r2SCAN+rVV10 run on Tl3Y3NpS8 (R-3m) finished: electron effective mass = 4.30 electron masses
r2SCAN run on K5(AsO4)F2 (Amm2) finished: electron effective mass = 0.55 electron masses
r2SCAN+rVV10 run on RaPb3Se4 (Cmmm) finished: electron effective mass = 0.19 electron masses
r2SCAN run on LaAlSe2 (Pm) finished: electron effective mass = 0.49 electron masses